First-principles data

Formula	Symmetry	Method	Remark	Mixing energy relative to ZrAgIn and ZrZnIn in the P63/mmc structure [meV per atom]
Zr2ZnAgIn2	P-6m2	HISS	doubtful: the cell and its end members may not have kept one structure	-0.359